{"compound": "CrN6H18I7", "space_group": "C2/m", "method": "r2SCAN+U+rVV10", "electron density of states mass [m_e]": 5.7, "effective density of conduction states at 300 K [per cm³]": 3.4e+20, "distance to the next conduction band of its spin [eV]": 0.22, "distance to the conduction bottom of the other spin [eV]": 0.01, "hole mass [m_e]": 2.0, "hole density of states mass [m_e]": 3.2}